First-principles data

Crystal & Symmetry & Case & Functional & Result \\
\hline
Ca₄SnTe₅ & I4/mmm & - & HSE06 & median photon energy of the optical transitions 4.250 eV \\
Y₃ScO₆ & R-3 & - & LAK & median photon energy of the optical transitions 9.190 eV \\
Sr2GeAs2 & P21/c & - & HSEsol & median photon energy of the optical transitions 3.624 eV \\
Au₂GeO₃ & Cc & - & r²SCAN & median photon energy of the optical transitions 5.881 eV \\
zinc-blende BAs & - & - & QSGW & median photon energy of the optical transitions 6.437 eV \\
rock-salt CdO & - & - & mBEEF & median photon energy of the optical transitions 5.941 eV \\
zinc-blende GaN & F-43m & - & r²SCAN & median photon energy of the optical transitions 8.102 eV \\
cotunnite-type ZrO₂ & - & - & r²SCAN & median photon energy of the optical transitions 8.369 eV \\
cubic KTaO₃ & - & As-for-Ta substitution (AsTa), dopant: As, 25% & LDA & median photon energy of the optical transitions 6.470 eV \\
SbAsSSe₂ & Cm & - & rev-vdW-DF2 & median photon energy of the optical transitions 2.139 eV; Sb₂SSe₂–As₂SSe₂ mixing energy (R-3m endmembers as reference) 5.534 meV/atom \\
CsRb₂Au₃As₂ & C2/m & - & r2SCAN0 & median photon energy of the optical transitions 4.793 eV \\
FeGe₂ & P4₂/mnm & - & EV93 & median photon energy of the optical transitions 3.349 eV \\
AgLiCdSiSeS₃ & P1 & - & PBEsol & median photon energy of the optical transitions 5.526 eV; AgLiCdSiS₄–AgLiCdSiSe₄ mixing energy (I-4 endmembers as reference) 2.059 meV/atom \\
Ca₄GeTe₅ & I4 & - & r2SCANh & median photon energy of the optical transitions 4.712 eV \\
YGe₂TaO₈ & I-4m2 & - & TM & median photon energy of the optical transitions 8.356 eV \\
KAu₂PSe₄ & I222 & - & PBE0 & median photon energy of the optical transitions 6.326 eV \\